First-principles data

Crystal; Symmetry; Theory; ρλ perpendicular to the c-axis [10⁻¹⁶ Ω m²]; Bulk resistivity × MFP, c direction [10⁻¹⁶ Ω m²]
AuCuZn; No. 156; DFT-r2SCAN; 8.348; 8.681